DFT results

[rev-vdW-DF2//r2SCAN+rVV10] pristine Cu(111), reaction 2 C3H4F3S* → (C3H4F3S)2 at a full inhibitor layer of CF3C2H4SH (bound by CF3C2H4SH → C3H4SF3* + ½ H2; 6.1 per nm²), 1.48 nm² supercell (remark: r2SCAN+rVV10 missed its lab check on layers' densities and losses): reaction energy with products at infinite separation = 1.48 eV
[transition-state theory on HSE06-D3(BJ)//r2SCAN+rVV10] amorphous SiO2 with 4.1 OH per nm², reaction O-[C3H9Si]* + Mo(MeCp)(CO)2(NO) → O-Mo(CO)2(NO)* + [C3H9Si]MeCp (Mo(MeCp)(CO)2(NO) = dicarbonyl(methylcyclopentadienyl)(nitrosyl)molybdenum) at a full inhibitor layer of (dimethylamino)trimethylsilane (bound by SiMe3(NMe2) + H* → SiC3H9* + C2H7N; 2.8 per nm²), less one molecule per cell,, 1.45 nm² cell, gas at 10 Pa (remark: not checked against measurements; a higher saddle may lie on the way; an unconfirmed saddle; one patch of a glass that a learned potential made; the slab has a lower form; with estimated vibrations): decadic logarithm of the rate coefficient in s⁻¹ for reaction out of the adsorbed state at 250 °C = -24.4
[transition-state theory on ωB97M-V//r2SCAN+rVV10] amorphous HfO2 slab terminated by 6.7 F per nm², reaction [C4H9S]* + Ru(tmm)(CO)3 → [C4H9S]Ru(tmm)(CO)2* + CO (Ru(tmm)(CO)3 = tricarbonyl(trimethylenemethane)ruthenium) at a full inhibitor layer of butanethiol (bound by BuSH + F* → C4H9S* + HF; 4.2 per nm²), less one molecule per cell,, cell footprint 1.19 nm², gas pressure set to 10 Pa (remark: not checked against measurements; an unconfirmed saddle; one patch of a glass that a learned potential made; the slab has a lower form; with estimated vibrations): decadic logarithm of the rate coefficient in s⁻¹ for reaction out of the adsorbed state at 250 °C = -5.4
[transition-state theory on rev-vdW-DF2//r2SCAN+rVV10] TiN (100), bare, reaction CCTBA → Co2(CO)5(C6H10)* + CO* (CCTBA = dicobalt hexacarbonyl tert-butylacetylene) at a full inhibitor layer of aniline (bound by aniline → C6H6N* + ½ H2; 4.5 per nm²), cell footprint 1.78 nm², gas pressure set to 10 Pa (remark: not checked against measurements; from a constrained structure, not a true saddle; the final products' energy is unknown; with estimated vibrations): log₁₀ of the net reaction rate per surface site (s⁻¹) at 150 °C, side reactions ignored = -61.4, log₁₀ of the net reaction rate per surface site (s⁻¹) at 250 °C, side reactions ignored = -50.1, log₁₀ of the net reaction rate per surface site (s⁻¹) at 350 °C, side reactions ignored = -42.4
[transition-state theory on r2SCAN+rVV10] pristine Ru(0001), reaction Ru(tmm)(CO)3 → C7H5O3Ru* + H* (by C-H scission; Ru(tmm)(CO)3 = tricarbonyl(trimethylenemethane)ruthenium) at a full inhibitor layer of octylphosphonic acid (bound by OctPO3H2 → PC8H18O3* + ½ H2; 5.7 per nm²), cell footprint 1.57 nm², gas pressure set to 10 Pa (remark: not checked against measurements; an inhibitor lifts off the surface, over an unknown barrier; from a constrained structure, not a true saddle; includes a rearrangement of the surface; the inhibitors move aside, over an unknown barrier; with estimated vibrations): lg(A/s⁻¹) for the forward reaction of the adsorbed reactant, T = 250 °C = 12.5, decadic logarithm of the rate coefficient in s⁻¹ for reaction out of the adsorbed state at 250 °C = -67.9
[transition-state theory on r2SCAN+rVV10] pristine W(110), reaction C4H7O* + H2O → C4H8O + OH* at a full inhibitor layer of butanoic acid (bound by nPrCOOH → C4H7O* + O* + ½ H2; 4.0 per nm²), cell footprint 1.48 nm², gas pressure set to 10 Pa (remark: this method missed its lab check on layers' densities and losses): Arrhenius activation energy of the reaction from the adsorbed state at 250 °C = 0.34 eV, lg(A/s⁻¹) for the forward reaction of the adsorbed reactant, T = 250 °C = 11.9, decadic logarithm of the rate coefficient in s⁻¹ for reaction out of the adsorbed state at 250 °C = 8.6, log10 of the reverse rate constant in s⁻¹ at 250 °C = 3.0, Arrhenius activation energy of the gaseous product's desorption step, 250 °C = 1.98 eV, log10 of the frequency factor for desorption of the gaseous product in s⁻¹ at 250 °C = 18.8
[r2SCAN+rVV10] amorphous WO3 with 4.1 OH/nm² (model of the native oxide on W), reaction O-H* + Ru(EtCp)2 → O-Ru(EtCp)* + EtCpH (Ru(EtCp)2 = bis(ethylcyclopentadienyl)ruthenium) at a full inhibitor layer of 3-hexyne (bound by hexyne + H* → C6H11*; 2.7 per nm²), less one molecule per cell,, 1.46 nm² supercell (remark: not checked against measurements; one patch of a glass that a learned potential made): reaction energy with the products still adsorbed, referenced to the separated reactants = 0.90 eV